Simulation summary

Formula  Symmetry  Case  Method  Remark  Result
(001) silicon with HfO2 over a nitrogen-containing SiO2 interlayer  -  Si atom (bonded to 4 O at 1.60 to 1.64 Å; 2.4 Å into the amorphous SiO2 from the SiO2/HfO2 interface nearest the channel's lower face) in a stack  r2SCAN ΔSCF on HSE06 geometries  atoms' shifts narrowly missed their lab check; one small model of the interface; the frozen core made Si's shifts 12% too large in test molecules; includes this model's interface dipole  Si 2p chemical shift from the average binding energy in the bulk-like region of the elemental Si 3.50 eV
aqueous [Mg(SO4)(H2O)5]  -  octahedral, singlet, ligand bound by 1 sulfuryl O; ligand, in any protonation state: sulfate  B3LYP-D4/C-PCM with no outer waters  -  bond length from Mg to the ligand's sulfuryl O 2.045 Å; min. Mg–water bond length 2.091 Å; maximum Mg–O distance to coordinated water 2.107 Å
gas-phase reaction AsMe2(OEt) → AsMe2 + OEt  -  -  r2SCAN-D4//PBE0-D3(BJ)  not checked against measurements  bond dissociation enthalpy at 298 K 276.4 kJ/mol
alpha-Al2O3  R-3c  vacancy of O, charge -1, spin 1/2, about C1 symmetry, nucleus: O with 4 Al at 1.84 to 1.95 Å, 3.15 Å from the atom with the most spin  PBEsol on HSE06 geometries  this charge is never the stable one  ¹⁷O isotropic hyperfine coupling constant -26.2 MHz; anisotropic part b of the ¹⁷O hyperfine interaction (A∥ = a_iso + 2b) -2.06 MHz; e²qQ/h for ¹⁷O 1.66 MHz; ∫(ρ↑ − ρ↓) dV over the atom's Voronoi cell 0.022 electrons
the reaction MoCl4* → MoCl3* + Cl* on Mo(110) precovered with 10.7 Si per nm²  -  1.12 nm² cell  rev-vdW-DF2  this method missed its lab check on clean surfaces' barriers  activation barrier relative to the adsorbed reactant 0.10 eV; transition-state energy relative to the gas-phase reactant -2.23 eV; ΔETS relative to the clean surface (gas-phase reference for both) 3.35 eV
Zn/Mo co-substituted wurtzite GaN with cation-site fractions of 25% Zn and 8.33% Mo  -  zero stress, one Ga32Zn12Mo4N48 special quasirandom structure (SQS)  HSE  this method missed its lab check  calculated energy gap (counting any defect levels) 1.03 eV
(111)-oriented CoSi2 with a bare surface ending in the atomic planes Si, Co, Si  -  surface Co atom (bonded to 7 Si, and to C of the adsorbate; 0.3 Å below the adsorbate-free surface's top heavy atom) beside reacted Co(CO)3(NO) (split into C2CoNO3 (on Co and Si) and CO (on Co)), adsorbate coverage of 0.91 per nm²  r2SCAN+rVV10  other products may be lower  minimum Co–Si bond length 2.31 Å; length of the longest cobalt–silicon bond 2.57 Å; bond length between surface Co and adsorbate C 1.73 Å
GaSb  F-43m  substitutional Be on the Ga sublattice at an anti-phase boundary on (110), q = -1  PBEsol on rescaled r2SCAN geometries (VASP)  not checked against measurements  segregation energy at the site closest to the fault plane (negative = bound) 0.165 eV; segregation energy at the lowest-energy site near the fault (negative = bound) -0.013 eV
gaseous PhEt⁺  -  doublet, cation of: ethylbenzene  ωB97X-D3(BJ)  -  minimum C-H bond length 1.091 Å; longest bonded C–H distance 1.111 Å; smallest carbon-carbon bond distance 1.370 Å; longest C–C bond distance 1.523 Å
Ga–O bond cleavage in the Ga silicate cluster model [Ga(OH)3-OSi(OH)3]⁻ by OH⁻ in aqueous solution  -  hydrolysis reaction, 3 additional explicit waters, etchant concentration 1 mol/L  ωB97M-V/C-PCM//B3LYP-D4  this method missed its lab check; continuum solvation is poor at so high a charge; the metal has fewer neighbors than in many solids, so may react far more easily than its film; the metal may hold too few waters; ωB97M-V's barriers on metals are below measured ones; forms with a further bridge, which can be much lower, were left out  maximum Gibbs energy rise from the reactants or any minimum to a later transition state at 25 °C 36.3 kJ/mol; log10 of the Eyring rate constant per bond (s⁻¹) at 25 °C and 1 M etchant 6.4
a-TiO2 with an OH site density of 4.1 sites/nm²  -  reaction O-H* + HfCl4 → O-HfCl3* + HCl at a full inhibitor layer of trimethoxy(propyl)silane (bound by Si(nPr)(OMe)3 + H* → SiC5H13O2* + CH4O; 2.0 per nm²), less one molecule per cell,, 1.46 nm² surface unit cell, gas-phase pressure of 10 Pa  transition-state theory on rev-vdW-DF2//r2SCAN+rVV10  not checked against measurements; an unconfirmed saddle; one patch of a glass that a learned potential made; with estimated vibrations  log10 of net reaction events per site per second at 150 °C, disregarding competing reactions 4.0; log10 of net reaction events per site per second at 250 °C, disregarding competing reactions 4.1; log10 of net reaction events per site per second at 350 °C, disregarding competing reactions 4.1
reaction CN* → C* + N* on Si-terminated PtSi(011) (axes b < a < c)  -  -  optB88-vdW//rev-vdW-DF2  the same calculation in rev-vdW-DF2 missed its lab check; the surface itself rearranges; a much lower path may exist  activation barrier relative to the adsorbed reactant 3.58 eV
glassy InGaZnO4  -  O atom (bonded to 1 Ga and 2 Zn; 3.71 Å from the defect) at interstitial H (charge -1; as a hydroxyl; nearest metals Zn at 2.4 Å, Zn at 2.4 Å, Zn at 2.5 Å, In at 2.7 Å and Ga at 2.8 Å)  LAK on r2SCAN geometries  such values missed their lab check; a learned potential made the glass; metals trap two of the electrons, and in HSE06 such forms are almost never as stable as charge +1; includes a lasting rearrangement of the glass  ¹⁷O quadrupolar coupling constant C_Q 4.23 MHz
a-SiO2 with an OH site density of 4.1 sites/nm²  -  reaction [C2H3O2]* + Hf(MeCp)2Me(OMe) → Me* + [C2H3O2]Hf(MeCp)2(OMe) (Hf(MeCp)2Me(OMe) = methoxo(methyl)bis(methylcyclopentadienyl)hafnium) at a full inhibitor layer of acetic acid (bound by AcOH + OH* → C2H3O2* + H2O; 3.4 per nm²), less one molecule per cell,, 1.45 nm² surface unit cell, gas-phase pressure of 10 Pa  transition-state theory on rev-vdW-DF2//r2SCAN+rVV10  not checked against measurements; an unconfirmed saddle; one patch of a glass that a learned potential made; the slab has a lower form; with estimated vibrations  log10[k(250 °C)/s⁻¹] for the adsorbed precursor state reacting -7.1
H interstitial in amorphous In-Zn-O (In:Zn = 1:3)  -  -  DD-PBE0  a learned potential made the glass; the activation energy is too high, to judge by measurements  SD across samples of the long-range migration barrier (from the deepest site), charge +1 0.16 eV
clean (10-10) surface of AlN  -  N atom (in C2H6N; bonded to 2 C, and to Al of the surface) of reacted SiH(NMe2)3 (split into C4H13N2Si (on Al and N) and C2H6N (on Al)), adsorbate coverage of 1.08 per nm²  PBEsol ΔSCF on r2SCAN+rVV10 geometries  not checked against measurements; other products may be lower  ΔBE(N 1s) vs. N bonded to 2 C and Si in SiH(NMe2)3(g) -1.23 eV